vdW-DF-cx predicts that Ru2FeNiSi8 (R3m) (remark: doubtful: it includes the strain energy of another functional's geometry) has a ΔEf of -0.33 eV/atom. DFT (PBE) predicts that Cd3Hg3Be5ZnS12 (P31m) ((0001)-plane biaxial strain: -4.5%, cell clamped out of plane) has a hole eff. mass (directional harmonic avg.) of 0.384 mₑ, a strain energy Es of 36.88 meV per atom and an average in-plane normal stress (+ tensile, − compressive) of -6.823 GPa.